DFT results

With TM, we obtain for tetragonal CoZrGe(001) (P4/nmm, No. 129) (thickness t = 6.4 Å) a D(E) averaged from about 0.2 eV below to about 0.2 eV above E$_{F}$ of 0.536 states/eV per atom, a spin polarization around the Fermi energy of -34.16 % and a largest local spin magnetic moment μ$_{spin}$ of 0.851 μ_B.